Computed values

r2SCAN+rVV10 predicts that OH adsorbed on hydroxylated wurtzite ZnO(0001), with 5.6 bridging OH per nm² (coverage 0.92 per nm², intact) (remark: the program warned about an electronic state; a self-trapped state could be lower; the gap nearly closes, so it's sensitive to the cell and method; the slab has an unscreened polarization field; a bond of the surface opens) has a min. d(O–Zn), adsorbate O to surface Zn of 2.07 Å and a largest O-H bond length change, adsorbed minus free molecule of -0.012 Å.